Computed values

Within optB86b-vdW on r²SCAN geometries, Zr migration by the vacancy mechanism in RuAl in Pm-3m (on Al's site, paired with a vacancy of Al) (remark: the same calculation in r2SCAN missed its lab check; a structure wasn't relaxed in its final electronic state; an upper bound; the vacancy wasn't relaxed in its final electronic state) is found to have a diffusion activation energy at constant vacancy concentration of 2.96 eV.